Simulation summary

NpMgSr2O6 in P21/c, No. 14 | r2SCAN+U | V_zz(Sr): -4.28 ×10²¹ V/m² | EFG asymmetry parameter η at the Sr site: 0.55 | Sr quadrupolar coupling constant C_Q (absolute value): 31.6 MHz | highest Sr NQR frequency: 5.13 MHz | V_zz(Mg): 0.113 ×10²¹ V/m² | EFG asymmetry parameter η at the Mg site: 0.31